Crystal, Symmetry, Method, Result
Zn4FeSe5, Cm, DFT-r2SCAN, electron occupation of the 3d subshell per zinc atom 10; VBM-referenced center of mass of the occupied Zn 3d partial DOS -7.15 eV; electron occupation of the 3d subshell per iron atom 6.4; VBM-referenced center of mass of the occupied Fe 3d partial DOS -3.03 eV; electron occupation of the 4p subshell per selenium atom 5.1; VBM-referenced center of mass of the occupied Se 4p partial DOS -3.27 eV
YSc2Sn, P4/mmm, DFT-r2SCAN, electron occupation of the 5p subshell per tin atom 3.4; band center ε_5p − EF of occupied Sn states -2.51 eV
RbTiVBr6, C2/c, r²SCAN+U+rVV10, electron occupation of the 4p subshell per bromine atom 5.5; VBM-referenced center of mass of the occupied Br 4p partial DOS -2.98 eV
Ba3PdAs4, Immm, r²SCAN+rVV10, electron occupation of the 4p subshell per arsenic atom 4.2; band center ε_4p − EF of occupied As states -2.57 eV